Calculated properties

amorphous HfO2 on amorphous Al2O3, O atom (bonded to 4 Hf at 2.06 to 2.50 Å; 2.6 Å from the defect's centre; 4.3 Å into the amorphous HfO2 from the interface) at an O vacancy (charge 0; 5.1 Å into the amorphous HfO2 from the interface) in a stack by PBEsol ΔSCF on HSE06 geometries (remark: atoms' shifts narrowly missed their lab check; one small model of the interface) → O 1s chemical shift from the average binding energy in the bulk-like region of the amorphous HfO2 in the absence of the defect -0.04 eV, initial-state contribution to the O 1s core-level shift relative to the mean line position inside defect-free amorphous HfO2 0.08 eV, total minus initial-state O 1s BE shift, both measured from the mean line inside the amorphous HfO2 with the defect absent -0.12 eV
amorphous Si3N4 with 4.3 NH2 and 4.3 NH per nm², etch step (*N)SiF3 + HF(g) + H2O(g) → *NH + H2O(g) + SiF4(g) (HF breaking the last Si-N back bond, with H2O as the proton's relay; once the site has reacted with 2 HF), at the Si that starts bonded to F at 1.58, F at 1.58, F at 1.58 and N at 1.67 Å, whose 1.67 Å bond breaks, 1.16 nm² cell by r2SCAN+rVV10 (remark: a proton is already shared or passed in the adsorbed state; one patch of a glass that a learned potential made; one site of one small amorphous model; the surface is metastable, as it has a lower form) → zero-point energy correction to the barrier relative to the adsorbed reactant -0.02 eV, change in zero-point energy on co-adsorption of the two molecules before they react 0.14 eV
amorphous oxide of Ga and Zn in the atomic ratio 1:5, O atom (bonded to 1 Ga and 2 Zn; to 1 Ga and 3 Zn without the defect; 3.04 Å from the defect) at interstitial H (charge +1; as a hydroxyl; nearest metals Zn at 2.5 Å, Zn at 2.6 Å, Zn at 2.6 Å, Zn at 2.7 Å and Zn at 2.7 Å) by DFT (r2SCAN) (remark: such values missed their lab check; a learned potential made the glass; includes a lasting rearrangement of the glass) → C_Q(¹⁷O) 4.72 MHz, EFG asymmetry parameter η 0.62
zincblende gallium monophosphide [No. 216], interstitial Ga (Ga_i), net spin 0 μB at charge +1 and 1 μB at charge 0 by r2SCAN + one-dimensional multiphonon theory with HSE06 coupling (remark: one charge is never the lowest (negative U); one vibration describes it poorly; from an extrapolated curve; other routes probably dominate; such values missed their lab check badly, and real capture can be far faster) → direct multiphonon-emission cross section for conduction-band electron capture at 300 K, q = +1 1.7e-17 cm²
monoclinic zirconium(IV) oxide [No. 14], Ir-on-Zr substitution (Ir_Zr), charge +2, spin 3/2, about C1 symmetry, nucleus: O with 1 Ir at 1.87 Å and 2 Zr at 2.34 to 2.40 Å, 1.87 Å from the atom with the most spin by r2SCAN on HSE06 geometries (remark: in a test radical the isotropic part was over 25% off the all-electron value) → isotropic ¹⁷O hyperfine constant A_iso -15.9 MHz, axial component of the ¹⁷O hyperfine tensor, (A∥ − A_iso)/2 10.3 MHz
CaMgSi2O6 in non-crystalline form, reaction Si-O + HF → Si-F + H-O of one molecule with one Si-O bond, at one 1.65 Å bond picked as typical, with the attacked Si bonded to 4 O, and the leaving O to 2 Si at an angle of 121° to the bond by PBE0-D3(BJ) on r2SCAN+rVV10 geometries (remark: a learned potential made the glass) → computed electronic gap of the cell at k = 0 before the gas molecule enters 6.39 eV, computed HOMO–LUMO gap of the reactant-complex cell at Γ 6.46 eV, computed Γ-point band gap of the cell at the transition state 6.40 eV, computed product-state energy gap of the cell at the Gamma point 6.37 eV
Mg3CdTe4 [No. 215], Pt-on-Mg substitution (Pt_Mg), an ordered alloy by r2SCAN+rVV10 → nearest-neighbour distance dNN of Pt (neighbour: Te), charge -1 2.67 Å, Pt displacement from the ideal lattice site, charge state -1 0.02 Å, nearest-neighbour distance dNN of Pt (neighbour: Te), charge -2 2.65 Å, Pt displacement from the ideal lattice site, charge state -2 0.02 Å
the reactant complex of the gas-phase ligand exchange PtF6 + BCl3 → PtClF5 + BCl2F, triplet by PBE0-D3(BJ)//ωB97X-D3(BJ) (remark: not checked against measurements; strong spin-orbit coupling is left out) → ΔH(298 K) relative to separated reactants -94.3 kJ mol⁻¹
structurally amorphous Rh65Ta35, melt-quenched by DFT-PBEsol (remark: a learned potential made the glass) → typical distance from each Ta atom to its closest Ta neighbor 3.02 Å, typical nearest-neighbor distance dNN from Ta sites to Rh atoms 2.51 Å, typical distance from each Rh atom to its closest Rh neighbor 2.64 Å
gallium monoarsenide [No. 216], Ti substituting for Ga at the As core of the Lomer edge dislocation, Burgers vector 1/2⟨110⟩, line along ⟨110⟩, glide plane (001), core structure: 5/7 ring, one defect per 16.0 Å of line by DFT (r2SCAN) (remark: this method missed its lab check in Si; may be much too strong, as the cell's other dislocations add to the shear; the clean dislocation would itself be charged; includes the potential of a charged line, which depends on the cell; the crystal between the cell's cores is strongly sheared) → Eb to the dislocation, attraction positive, EF − E_VBM = 47% of Eg, q = -1 at the core and 0 in the bulk 0.69 eV
amorphous In-Ga-Zn oxide (In:Ga:Zn = 1:1:2), Zn atom (bonded to 4 O; 3.14 Å from the defect) at an O vacancy (charge +2; the missing O was bonded to 1 Ga and 2 Zn; nearest metals Zn at 2.4 Å, Zn at 2.5 Å, Ga at 3.0 Å, Zn at 3.1 Å and Ga at 3.3 Å) by HSE06 on r2SCAN geometries (remark: such values missed their lab check; a learned potential made the glass) → ⁶⁷Zn C_Q 21.1 MHz
amorphous In-Ga-Zn oxide (In:Ga:Zn = 3:1:1), Zn atom (bonded to 4 O; 3.79 Å from the defect) at interstitial H (charge -1; as a hydroxyl; nearest metals Ga at 2.5 Å, In at 2.6 Å, In at 2.7 Å, Zn at 2.8 Å and In at 2.8 Å) by HSE06 on r2SCAN geometries (remark: such values missed their lab check; a learned potential made the glass; it may ionize in a larger cell; metals trap two of the electrons, and in HSE06 such forms are almost never as stable as charge +1) → ⁶⁷Zn C_Q 31.1 MHz
rhombohedral barium metatitanate, C-on-Ba substitution (C_Ba) by hybrid DFT (HSE06) (remark: not converged with the cell's size; the host's gap is unsure) → (+1/+2) defect level below the bottom of the conduction band 0.74 eV, donor ionization energy (0/+1) 0.30 eV
amorphous oxide of In and Zn in the atomic ratio 1:3, Zn atom (neighbours O at 1.94, 2.02 and 2.06 Å; H at 1.74 Å; nearest metal Zn at 2.75 Å; 1.74 Å from the defect) at an O vacancy holding one H (charge -1; as H on metal; the missing O was bonded to 1 In and 3 Zn; nearest metals Zn at 1.9 Å, Zn at 2.1 Å, Zn at 2.1 Å, In at 2.2 Å and Zn at 3.1 Å) by r2SCAN ΔSCF (remark: not checked against measurements; a learned potential made the glass; it may ionize in a larger cell; metals trap two of the electrons, and in HSE06 such forms are almost never as stable as charge +1; without the cell's charged background, about 0.2 eV higher per unit of positive charge) → Zn 2p XPS binding energy shift vs. the mean over Zn atoms in the defect-free film 0.10 eV
thermal ALD of Mo on Mo(110) from Mo(PhMe)2, then H2, doses: 10 Pa for 2 s then 100 Pa for 10 s, with 5 s purges by a mean-field microkinetic model on optB88-vdW//rev-vdW-DF2 (worse than guessing on published processes) (remark: this model missed its lab check; the model has no sink for the precursor's carbon, so any that stays limits growth; no growth of Mo, with solid C favoured; that may be false, as this functional puts deposition too far uphill) → net areal density of Mo atoms added per cycle at 200 °C 0.00 atoms/nm²
platinum dialuminide [No. 225], argon trapped by the platinum vacancy, Ar next to 8 Al by PBEsol on rescaled r2SCAN geometries (remark: not checked against measurements; the lowest interstitial has a host atom off its site, which may take a high barrier to reach; in the undisturbed crystal it would dissolve less, bind to vacancies much more strongly and perhaps move faster) → binding energy of interstitial argon to the vacancy excluding ZPE (positive for attraction) 1.76 eV, zero-point-corrected vacancy binding energy E_bind of interstitial Ar (ZPE from r2SCAN, positive when binding is favorable) 1.76 eV